{"formula": "rhombohedral Pt-Pb compound PtPb3", "sg": "R-3", "xc": "DFT (r2SCAN)", "mass density [g cm⁻³]": 12.21, "signed distance to the hull of all other phases (positive above) [meV/atom]": 69, "atomisation energy per atom [eV per atom]": 3.66, "total density of states (TDOS) at EF [per eV per atom]": 0.58}